| formula | case | theory | remark | result |
|---|---|---|---|---|
| SiHCl3(a) → SiCl3(a) + H(a) on Si-terminated NiSi2(111) predosed to a coverage of 15.6 Ni atoms/nm² | 1.15 nm² surface supercell | harmonic transition-state theory on optB88-vdW//rev-vdW-DF2 | the same calculation in rev-vdW-DF2 missed its lab check on clean surfaces' barriers; only an estimate, as no saddle converged; may be too fast, as any rise to the separated fragments isn't counted; a reactant or product has no intact minimum | log10 of the backward rate constant in s⁻¹ (300 °C, per site at unit coverages) 11.8 |
| α-Al2O3 | substitutional Bi on the Al site, total magnetization (μB): 0 for q = 0, 1 for q = -1 | r2SCAN | - | mass-weighted displacement ΔQ between the charge states (0/-1) 3.57 amu^½ Å; largest displacement of an atom between the charge states (0/-1) 0.22 Å |